First-principles data

## La2Au3Al4Ge (P-4m2), -3% uniaxial strain along [100]
r2SCAN+SOC results
electronic density of states near the Fermi level (within about 0.2 eV): 0.359 states/eV per atom
elastic strain energy: 6.738 meV atom⁻¹
σ_uniaxial (tensile > 0): -3.521 GPa

## barium metaniobate (Pmma), +1.6% biaxial strain in the (010) plane
DFT (r2SCAN) results
remark: doubtful
directional harmonic mean hole mass ⟨1/mh*⟩⁻¹: 2.238 m₀